Computed values

* pristine TiN(100), reaction HfCl4 → HfCl4* (between the inhibitors) at a full inhibitor layer of ethanol (bound by EtOH → C2H5O* + ½ H2; 6.7 per nm²), less one molecule per cell,, 1.78 nm² surface unit cell: optB88-vdW//r²SCAN+rVV10 (remark: not checked against measurements; the top may be a constrained point on the way into the layer) ΔE_TS (vs. separated reactants) -0.45 eV, reaction barrier from the adsorbed state 0.22 eV
* CCHCH₂CHCCCH₂CO* dissociation into CH₂CCCHCH₂CHC* and CO* on Ir(111): optB88-vdW//rev-vdW-DF2 (remark: the same calculation in rev-vdW-DF2 missed its lab check) transition-state energy relative to the adsorbed reactant 0.78 eV
* 2H-MoS2 (P63/mmc), interstitial Mg: r²SCAN+rVV10 d_NN(Mg–S) at q = 0 2.46 angstrom
* H-covered Si(001)-2×1, with one As atom just under the site, reaction H* + H* → H2(g) (recombinative desorption) at the two atoms of one dimer (Si-H and Si-H), 2.36 nm² cell: HSE06-D3(BJ)//r²SCAN+rVV10 (remark: r2SCAN+rVV10 missed its lab check on barriers; its electronic state is in doubt) reaction barrier 2.30 eV, E_a,rev (from adsorbed products) 1.14 eV
* alpha-quartz O₂Si, Hf incorporated on the Si sublattice adjacent to interstitial O, charge -1, spin 1/2, about C1 symmetry, nucleus: O with 1 Si at 1.68 Å and 1 Hf at 2.05 Å, part of the defect, 2.05 Å from the atom with the most spin: HSE06 ¹⁷O A-tensor eigenvalue of smallest magnitude 50.7 MHz, ¹⁷O principal hyperfine coupling constant (middle by magnitude) 52.2 MHz, principal component of A(¹⁷O) with the largest absolute value -173 MHz, A_iso^core(¹⁷O) 64.5 MHz
* vacancy-compensated Sr-doped Pca2₁ Hf₀.₅Zr₀.₅O₂, Sr on 3.12% of cation sites and vacancies on 1.56% of O sites, (111) film, -1% biaxial strain, Zr₁₆Hf₁₅SrO₆₃ SQS cell, single domain, axis 1 = long axis, axis 3 ∥ P (fluorite reference): r2SCAN (remark: not checked against measurements) effective d33 of a film clamped by its substrate, along the film normal -3.53 pm/V
* reaction Cu(acac)2* → Cu(CH3C(O)CHC(CH2)O)(acac)* + H* on Al-terminated θ-CuAl2(001) precovered with 5.5 C2H5 per nm², 1.83 nm² cell, acac: acetylacetonate: harmonic transition-state theory on RPBE//rev-vdW-DF2 (remark: the surface itself rearranges; the layer rearranges into a higher form than its reference, and a lower one may exist; may be too fast, as any rise to the separated fragments isn't counted) log10 of the reactive sticking coefficient at 300 °C, neglecting site blocking by the layer -53.0
* a-MoO₃ with 4.1 OH/nm² (Mo native oxide model), reaction OH* + BuPO3H2 → O2P(OH)Bu* + H2O (BuPO3H2 = butylphosphonic acid), 1.46 nm² supercell, gas pressure 10 Pa: transition-state theory on ωB97M-V//r²SCAN+rVV10 (remark: r2SCAN+rVV10 missed its lab check on sticking probabilities; a higher saddle may lie on the way; no saddle was found; one patch of a glass that a learned potential made; the path is probably at a poor site) log10(net TOF / s⁻¹) at 150 °C, without competing reactions 1.0, log10(net TOF / s⁻¹) at 250 °C, without competing reactions 3.0, log10(net TOF / s⁻¹) at 350 °C, without competing reactions 2.6, log10(net TOF / s⁻¹) at 450 °C, without competing reactions 2.2
* amorphous multicomponent oxide with In, Ga and Zn cations in a mole ratio of 5:1:6, Zn atom (bonded to 4 O; to 5 O without the defect; 3.64 Å from the defect) at an O vacancy holding two H (charge 0; as two H on metals; the missing O was bonded to 2 In and 1 Ga; nearest metals Ga at 1.8 Å, In at 2.1 Å, Zn at 3.0 Å, In at 3.2 Å and Zn at 3.4 Å): LAK on r²SCAN geometries (remark: such values missed their lab check; a learned potential made the glass; includes a lasting rearrangement of the glass) C_Q(⁶⁷Zn) 19.0 MHz
* Al3Lu (Pm-3m), randomly placed Al atoms on Lu sites, 5.8 per 100 lattice sites, or 23% of the Lu sites: PBEsol minimum Lu–Lu nearest-neighbor distance 4.04 angstrom, smallest separation between any lutetium atom and its nearest aluminum neighbour 2.88 angstrom, minimum Al–Al nearest-neighbor distance 2.80 angstrom
* aqueous [Ni(NH3)2(H2O)4]²⁺, octahedral, triplet: B3LYP-D4/C-PCM with no outer waters Ni–NH3 bond length 2.077 angstrom, shortest nickel–water bond length 2.126 angstrom, length of the longest nickel–water bond 2.140 angstrom
* amorphous multicomponent oxide with In, Ga and Zn cations in a mole ratio of 4:2:3, Ga atom (with a share of the trapped electrons; neighbours O at 1.89, 1.91 and 1.91 Å; nearest metal Zn at 2.71 Å; 1.69 Å from the defect) at an O vacancy (charge 0; the missing O was bonded to 1 In, 1 Ga and 2 Zn; nearest metals Ga at 1.7 Å, Zn at 1.9 Å, Zn at 2.0 Å, In at 2.9 Å and Ga at 3.2 Å): r2SCAN (remark: a learned potential made the glass) increase in s-electron count within the atomic sphere relative to the same atom without the defect 0.08
* gaseous Si(nBu)F3, name: butyltrifluorosilane: ωB97M-V//ωB97X-D3(BJ) (remark: not checked against measurements) first vertical ionization energy 11.38 eV, adiabatic IP 10.26 eV
* amorphous InGaZnO₄ with a surface OH concentration of 6.9 per nm², reaction O-H* + AlMe3 → O-AlMe2* + CH4 (first ligand exchange), surface cell area 1.16 nm²: ωB97M-V//r²SCAN+rVV10 (remark: not checked against measurements; one patch of a glass that a learned potential made) energy of adsorption before reaction, with negative values for bound states -1.79 eV, overall reaction energy, from separated reactants to separated products -3.05 eV, energy of the separated products relative to the separated reactants, at the best site found -3.13 eV, pre-desorption reaction energy, from separated reactants to adsorbed products -3.35 eV, energy needed to release the adsorbed product into the gas phase 0.30 eV
* a C dangling bond (backed by three Si) near the interface of SiO2 on the polar faces of 4H-SiC, 0.8 Å into the 4H-SiC from interface 2, the C face, (000-1), of 4H-SiC against SiO2, total charge 0, reaction: C• + H2 → C-H + H: HSE06 (remark: one path at one site in one model; the products have a lower arrangement; this method missed its lab check) reverse barrier 0.15 eV, reaction energy, ΔE 0.00 eV
* AlMe2(OiPr) adsorbed on bare rutile SnO2(110), non-dissociative adsorption, θ = 0.78 nm⁻²: rev-vdW-DF2//r²SCAN+rVV10 (remark: not checked against measurements; the gap nearly closes, so it's sensitive to the cell and method; depends on the slab's thickness; counts from the monomer, though the vapour can be largely dimers; at best metastable, as a reacted form is lower in r2SCAN+rVV10) adsorption energy E_ads (negative = exothermic) -3.03 eV
* reaction Co(Me-amd)* → Co(CH3NC(CH2)NCH3)* + H* on Si-terminated CoSi2(111), Me-amd: N,N'-dimethylacetamidinate: r²SCAN+rVV10//rev-vdW-DF2 (remark: this method puts whole depositions too far uphill) reaction energy relative to isolated adsorbed species, without coadsorbate interactions 0.62 eV
* amorphous multicomponent oxide with In, Ga and Zn cations in a mole ratio of 2:1:1, O atom (bonded to 3 In; to 4 In without the defect; 2.91 Å from the defect) at an O vacancy (charge +2; the missing O was bonded to 2 In and 1 Ga; nearest metals In at 2.3 Å, Ga at 2.4 Å, In at 2.4 Å, In at 2.7 Å and Ga at 3.5 Å): LAK on r²SCAN geometries (remark: such values missed their lab check; a learned potential made the glass; includes a lasting rearrangement of the glass) nuclear quadrupole coupling constant C_Q of ¹⁷O 3.89 MHz
* amorphous GaZnO_x (Ga/Zn = 1/2), O atom (bonded to 1 Ga and 2 Zn; to 1 Ga and 3 Zn without the defect; 3.08 Å from the defect) at an O vacancy (charge +2; the missing O was bonded to 2 Ga and 2 Zn; nearest metals Ga at 2.1 Å, Zn at 2.4 Å, Zn at 2.8 Å, Ga at 3.0 Å and Zn at 3.4 Å): r2SCAN (remark: not checked against measurements; a learned potential made the glass; includes a lasting rearrangement of the glass; without the cell's charged background, about 0.2 eV higher per unit of positive charge; with the core hole its sign may differ) O 1s binding energy shift without final-state effects, relative to the O average in the defect-free film 0.00 eV, O 1s BE shift (initial state only, same atom, defective minus pristine) -0.18 eV
* hydroxylated monoclinic ZrO₂ (1̄11) facet with 4.5 μ-OH groups per nm², C atom (in C12H33HfN4; bonded to 2 H, N and C; one of 4 alike) of reacted Hf(NEtMe)4 (turned into C12H33HfN4 (with H from the slab, on O and Zr)), surface coverage 0.75 nm⁻²: r²SCAN ΔSCF on r²SCAN+rVV10 geometries (remark: not checked against measurements; other products may be lower) C 1s CLS relative to C bonded to 2 H, one N and one C in an isolated Hf(NEtMe)4 molecule -0.43 eV, initial-state part of the C 1s shift (relative to C bonded to 2 H, N and C in gaseous Hf(NEtMe)4) 0.50 eV, final-state (screening) part of the C 1s shift (relative to C bonded to 2 H, N and C in gaseous Hf(NEtMe)4) -0.93 eV
* one Ti atom adsorbed on 6% biaxially tensile-strained free-standing pristine graphene: rev-vdW-DF2 on r²SCAN+rVV10 geometries (remark: not checked against measurements) energy barrier for passing through the monolayer from the landing site 4.32 eV
* Ge(100)-2×1 with the dangling bond of every dimer atom saturated by one Cl, etch step (*Ge)2(*GeCl)GeCl + NH3(g) → (*Ge)2(*GeCl)Ge(NH2) + HCl(g) (NH3 replacing Cl), 1.28 nm² supercell: r²SCAN+rVV10 final-state length of the newly formed Ge–N bond 1.83 angstrom
* diamond cubic Si (Fd-3m), C on Si's site next to Zn on Si's site, charge -1, Cs but nearly C3v symmetry, local vibrational mode: the 2nd highest of 3: r2SCAN fraction of the mode's kinetic energy localized on the defect's C atom 0.80, fraction of the mode's kinetic energy on a Si atom 1.94 Å from the defect's C atom (larger fraction of 2 such atoms) 0.09, mode KE fraction on one Si at 1.94 Å from defect C (lower of 2 values) 0.09, angle of the mode eigenvector to a ⟨110⟩ axis at the defect's carbon atom 2 °
* clean monoclinic HfO₂(001) surface, etch step *OH + *OH → *O + H2O(g) (H2O forming from OH and a neighbouring OH; once the site has reacted with 2 HBr), surface unit cell of 1.06 nm²: rev-vdW-DF2//r²SCAN+rVV10 (remark: not checked against measurements; the initial surface may have a lower form; the product is barely a minimum; the surface is metastable, as it has a lower form) reaction energy to the adsorbed products, before desorption 1.28 eV
* V(110) substrate with a pseudomorphic Ru coating, 2-monolayer film: r²SCAN+rVV10 (remark: the slab's magnetism may be an artefact) electron work function 5.19 eV, d_min between first-ML atoms and substrate V 2.53 angstrom, Bader charge per atom in the first layer -0.35 e, top-layer spin magnetic moment per atom (Hirshfeld, absolute value) 0.01 Bohr magnetons, top-layer d-band center, ε_d − E_F -1.62 eV
* Cu at the Σ5 (210)[001] symmetric tilt grain boundary in fcc Al, interstitial, 5.61 solute atoms per nm²: r2SCAN minimum Cu–Al separation 2.46 angstrom, expansion normal to the boundary relative to the clean boundary 0.43 angstrom
* amorphous multicomponent oxide with In, Ga and Zn cations in a mole ratio of 3:2:1, Ga atom (bonded to 4 O; to 5 O without the defect; 2.38 Å from the defect) at an O vacancy holding one H (charge +1; as H on metal; the missing O was bonded to 2 In and 2 Ga; nearest metals Ga at 2.1 Å, In at 2.2 Å, In at 2.2 Å, Ga at 2.4 Å and In at 3.5 Å): r2SCAN (remark: such values missed their lab check; a learned potential made the glass) ⁷¹Ga QCC (C_Q) 27.1 MHz, asymmetry parameter η of the electric field gradient tensor 0.35
* paired Al_Hf and V_O at the 180° DW on (100) in o-Hf₀.₅Zr₀.₅O₂ (Pca2_1), flipped tetragonal pattern, in-register polar layers, cation layers alternate along c, pair at (0, 0, 0) and (-0.25, -0.25, -0.25) of nonpolar parent cell, total charge +1, O site CN 3, DW area 51 Å²/pair: r²SCAN+rVV10 (remark: the defect changes its form as the wall passes) shortest bond length of Al in the energetically favoured domain 1.81 angstrom, Al Bader charge in the more stable domain 2.58 e
* gaseous TiClBr3, name: tribromochlorotitanium: binary-encounter-Bethe (BEB) theory on Hartree-Fock orbitals with an ωB97M-V threshold (remark: not checked against measurements; Hartree-Fock's electronic state may differ from DFT's) total cross section for ionization by electron impact at 12 eV 0.235 Å², total cross section for ionization by electron impact at 15 eV 2.30 Å², total cross section for ionization by electron impact at 20 eV 6.84 Å², total cross section for ionization by electron impact at 30 eV 12.2 Å², total cross section for ionization by electron impact at 50 eV 16.2 Å², total cross section for ionization by electron impact at 70 eV 16.8 Å²
* vacancy-compensated La-doped Pca2₁ ZrO₂, La on 12.5% of cation sites and vacancies on 3.12% of O sites, (001) film, +2% biaxial strain, Zr₂₈La₄O₆₂ SQS cell, single domain, axis 1 = long axis, axis 3 ∥ P (fluorite reference): r2SCAN (remark: not checked against measurements; the polar phase is strongly distorted) elastic constant C11 178 GPa, elastic constant C22 313 GPa, elastic constant C33 313 GPa, elastic constant C23 107 GPa, elastic constant C13 55 GPa, elastic constant C12 46 GPa
* vacancy-compensated Sc-doped Pca2₁ ZrO₂, Sc on 6.25% of cation sites and vacancies on 1.56% of O sites, cell and ions relaxed to zero stress, single Zr₃₀Sc₂O₆₃ SQS cell: r²SCAN+rVV10 (remark: not checked against measurements) direction-averaged optical permittivity 5.00
* gas-phase electron-impact dissociative ionization MoF₄Cl + e⁻ → F⁺ + MoF₃Cl + 2e⁻: r²SCAN-D4//ωB97X-D3(BJ) (remark: not checked against measurements) 0 K thermochemical limit for the reaction 21.71 eV